DFT (r2SCAN) gives the (001) surface plane of KNaW2O6 [P4/mmm] a surface energy γ of 1.12 J m-2.
DFT (r2SCAN) gives the (331) surface plane of Mn2PdSi [Fm-3m] a surface energy γ of 1.34 J m-2.
r2SCAN+rVV10 gives the (10-12) surface plane of Mg3Sb2S [P-6m2] a surface energy γ of 0.36 J m-2.
DFT (r2SCAN) predicts that the (001) surface of FeAsTe [P21212] (no spin) has a surface energy γ of 1.01 J m-2.
r2SCAN+U predicts that the (311) surface plane of KSrTiOsO6 [F-43m] has a surface energy γ of 1.32 J m-2.
DFT (r2SCAN) predicts that the (110) surface plane of TaMn2Fe6 [Cmc21] has a surface energy γ of 2.30 J m-2.
DFT (r2SCAN) gives the (013) surface plane of Zr4PtSi4 [Amm2] a surface energy γ of 2.01 J m-2.
DFT (r2SCAN) gives the (112) surface plane of W5Si3 [I4/mcm] a surface energy γ of 2.43 J m-2.
r2SCAN+rVV10 gives the (25-70) surface plane of InMo3S3 [P63/m] a surface energy γ of 0.34 J m-2.
DFT (r2SCAN) gives the (114) surface plane of chalcopyrite ZnGeSb2 a surface energy γ of 0.59 J m-2.
DFT (r2SCAN) predicts that the (100) surface plane of CrTe [F-43m] has a surface energy γ of 0.26 J m-2.
DFT (r2SCAN) predicts that the (01-18) surface of Ca3AgCoFe3O12 [R3] has a surface energy γ of 0.87 J m-2.